compound & space group & system & theory & computed VBM–CBM gap [eV] & experimental value \\
\hline
In2Sn7 & P-31m & - & HSEsol & 0.0 & - \\
(001) Co8Mn surface & I4/mmm, No. 139 & 3.5 Å film & HSE & 0.0 & - \\
(110) Cu2YMg surface & Fm-3m, No. 225 & 7.0 Å film & r²SCAN & 0.0 & - \\
(110) RuSr2H6 surface & Fm-3m, No. 225 & 8.0 Å film & HISS & 3.3 & - \\
MgCdSSe & Pmn21 & (110) surface, 10.8 Å film & GGA-PBEsol & 2.0 & - \\
AgRhTi4 & - & film, in (110) orientation,, about 8 Å thick & LDA & 0.0 & - \\
CdCaPH & P6_3mc, No. 186 & - & BEEF-vdW & 1.4 & - \\
(10-10) hexagonal Laves phase Ru2Y surface & - & 13.5 Å film & HSE & 0.0 & bulk Ru2Y (C14, P63/mmc): band gap = 0 eV (a metal, no gap) \\